According to r2SCAN, CsCl-type CdSc has an E_form of -0.3 eV per atom.
According to r2SCAN, TaNaCs₂S₄ [C2/c, No. 15] has a net spin moment of 0.0 μB per atom.
At the r2SCAN+rVV10 level, Rh₄LiAs₂ [R3̄m, No. 166] shows an E_form of -0.6 eV per atom.
According to r2SCAN, YAsTe [Pnma, No. 62] has a density of 6.34 g/cm³, a decomposition energy (negative if stable) of -13 meV/atom and an E_coh of 4.45 eV per atom.
At the r2SCAN level, RuLiO₂ [Pnnm, No. 58] (remark: the magnetic order is undecided) shows a net spin moment of 0.1 μB per atom.
At the HSEsol level, SrCaP2Se6 [P21] shows a theoretical minimum direct energy gap of 3.18 eV, a density of 4.36 g/cm³ and a decomposition energy (negative if stable) of 2 meV/atom.
At the r2SCAN level, ScZr2OsCu2 [P-3m1] shows an E_form of -0.3 eV per atom.
According to r2SCAN+U, Mn₃O₆H₂ [Cm, No. 8] has an E_form of -1.7 eV per atom.